Task: estimate the r²SCAN+rVV10 with HSE06 band edges result for P213 ZrOS(100) on Fm-3m MgO(100).
Answer: valence band offset of the film with respect to the substrate 1.12 eV and conduction band offset of the film with respect to the substrate -2.09 eV

Q: What does HSE06 + spin-orbit coupling give for the Ge/Si0.03125Ge0.96875 heterojunction, coherently strained to (001)-oriented Si?
A: The conduction band offset of the second layer with respect to the first layer is -0.0173 eV, the valence band offset of the first layer with respect to the second layer is 0.0449 eV, the calculated E_g(first layer) is 0.455 eV and the calculated E_g(second layer) is 0.483 eV.

Q: What does r²SCAN+rVV10 with HSE06 band edges give for a tetragonal ZnAl2Te4(100)/hexagonal WSe2(0001) stack?
A: The valence band offset of the film with respect to the substrate is -1.03 eV and the conduction band offset of the film with respect to the substrate is -0.250 eV.

Q: What does r²SCAN+rVV10 give for cubic AlP(110) on orthorhombic LaYO3(110)?
A: The work of interfacial separation is 1.59 J/m², the shortest nearest-neighbor distance across the interface is 1.77 Å and the dipole potential step across the interface is 2.98 eV.

Task: estimate the r²SCAN+rVV10 result for the Zr-terminated orthorhombic perovskite-structured SrZrO3(101)/W(110) interface.
Answer: interfacial separation 1.75 Å

Task: estimate the HSE06 result for ordered BeGeAs0.5P1.5 [C2, monoclinic].
Answer: calculated E_g (direct) 1.81 eV and calculated SOC-corrected band gap 1.44 eV

Task: estimate the r²SCAN+rVV10 with HSE06 band edges result for an orthorhombic ThSe2(001)/orthorhombic In4Te3(100) stack.
Answer: valence band offset of the film with respect to the substrate -0.549 eV and conduction band offset of the film with respect to the substrate 0.0357 eV

Task: estimate the r²SCAN+rVV10 result for cubic Au(111) on tetragonal ZnSiAs2(110), lattice match 2.
Answer: shortest nearest-neighbor distance across the interface 2.37 Å and dipole potential step across the interface 0.522 eV

Q: What does r²SCAN+rVV10 with HSE06 band edges give for a cubic Ge(110)/orthorhombic Sr3As4(010) stack?
A: The valence band offset of the film with respect to the substrate is 0.448 eV and the conduction band offset of the film with respect to the substrate is -0.0115 eV.

Task: estimate the r2SCAN result for Au on Si(111).
Answer: specific interfacial energy 0.468 J/m²

Q: What does r²SCAN+rVV10 give for cubic LaN(100) on orthorhombic Sr3Sn2O7(100)?
A: The work of interfacial separation is 0.644 J/m², the shortest nearest-neighbor distance across the interface is 2.55 Å and the dipole potential step across the interface is 0.782 eV.

Q: What does r²SCAN+rVV10 give for orthorhombic MgGeN2(010) on monoclinic Lu2WO6(100)?
A: The work of interfacial separation is 1.47 J/m², the shortest nearest-neighbor distance across the interface is 2.04 Å and the dipole potential step across the interface is 0.925 eV.

Task: estimate the r²SCAN+rVV10 result for cubic NdCd(110) on monoclinic InTaO4(110) (remark: this method failed a lab check: work of separation).
Answer: work of interfacial separation 2.80 J/m²

Q: What does r²SCAN+rVV10 give for tetragonal SnO(001) on cubic NaCl(100)?
A: The work of interfacial separation is 0.296 J/m², the shortest nearest-neighbor distance across the interface is 3.30 Å and the dipole potential step across the interface is 0.0894 eV.

Q: What does r²SCAN+rVV10 with HSE06 band edges give for a cubic PbTe(100)/orthorhombic Ba5Sb4(100) stack?
A: The valence band offset of the film with respect to the substrate is -0.184 eV and the conduction band offset of the film with respect to the substrate is -0.513 eV.

Q: What does r²SCAN+rVV10 give for cubic Al(110) on tetragonal AgAlS2(101)?
A: The shortest nearest-neighbor distance across the interface is 2.29 Å and the dipole potential step across the interface is -0.665 eV.

Task: estimate the r²SCAN+rVV10 result for cubic Mo3Ge(100) on orthorhombic ZrO2(110), lattice match 3 (remark: this method failed a lab check: work of separation).
Answer: work of interfacial separation 2.37 J/m²

Task: estimate the r²SCAN+rVV10 result for R-3c LaAlO3(01-12) on P4/nmm LiOH(001).
Answer: shortest nearest-neighbor distance across the interface 0.995 Å

Q: What does r²SCAN+rVV10 give for 1L-GaS/1L-TiNBr?
A: The E_bind is 11.5 meV Å⁻², the interlayer spacing is 3.48 Å and the interlayer dipole step is 0.0105 eV.

Q: What does r²SCAN+rVV10 with HSE06 band edges give for cubic SrTl(110) deposited on orthorhombic Al2TiO5(010) (remark: this method failed a lab check: a barrier's change between two metals on one substrate)?
A: The Schottky barrier to the conduction band is 0.422 eV and the Schottky barrier to the valence band is 4.30 eV.

Task: estimate the r²SCAN+rVV10 with HSE06 band edges result for 1L-YOBr/1L-WSi2N4.
Answer: conduction band offset of the top layer with respect to the bottom layer 0.773 eV

Task: estimate the r²SCAN+rVV10 with HSE06 band edges result for orthorhombic IrGe(101) deposited on cubic LiI(111) (remark: this method failed a lab check: a barrier's change between two metals on one substrate).
Answer: Schottky barrier to the conduction band 2.95 eV and Schottky barrier to the valence band 2.01 eV

Q: What does r²SCAN+rVV10 give for cubic Ag(110) on orthorhombic ScAlO3(001), lattice match 4 (remark: this method failed a lab check: work of separation)?
A: The work of interfacial separation is 0.991 J/m².

Q: What does r2SCAN give for La2Ir2Si [C2/c]?
A: The first-stage gravimetric Mg uptake capacity is 3.5 %.

Task: estimate the r²SCAN+rVV10 with HSE06 band edges result for cubic CoSi2(111) deposited on trigonal Li2CeN2(0001) (remark: this method failed a lab check: a barrier's change between two metals on one substrate).
Answer: Schottky barrier to the conduction band 0.687 eV and Schottky barrier to the valence band 1.99 eV

Q: What does HSE06 with spin-orbit coupling where it matters, at 300 K give for beta-GaO(OH) [Pmn21]?
A: The conduction-band DOS effective mass from HSE06 is 0.32 m_0.

Task: estimate the r²SCAN+rVV10 result for cubic PbS(100) on orthorhombic RuSb2(101).
Answer: work of interfacial separation 0.864 J/m², shortest nearest-neighbor distance across the interface 2.46 Å and dipole potential step across the interface -0.791 eV

Q: What does r²SCAN+rVV10 give for cubic CuI(111)A on trigonal CaCd2As2(0001)?
A: The work of interfacial separation is 0.898 J/m², the shortest nearest-neighbor distance across the interface is 2.39 Å and the dipole potential step across the interface is 0.760 eV.

Task: estimate the r²SCAN+rVV10 with HSE06 band edges result for tetragonal TiAl(110) deposited on rhombohedral KLuS2(0001) (remark: this method failed a lab check: a barrier's change between two metals on one substrate).
Answer: Schottky barrier to the conduction band 3.05 eV and Schottky barrier to the valence band 0.236 eV

Task: estimate the r²SCAN+rVV10 result for Pm-3m YPd3(100) on R3m InSe(0001) (remark: this method failed a lab check: work of separation).
Answer: work of interfacial separation 1.19 J/m²

Task: estimate the r²SCAN with HSE06 band edges result for the Ge(001)–Ca5Si3 interface.
Answer: Schottky barrier to the conduction band 0.266 eV and Schottky barrier to the valence band 0.386 eV

Task: estimate the r²SCAN+rVV10 with HSE06 band edges result for 1L-SnSe2/1L-PdS2 (remark: this method failed a lab check: barrier for holes).
Answer: valence band offset of the bottom layer with respect to the top layer 0.268 eV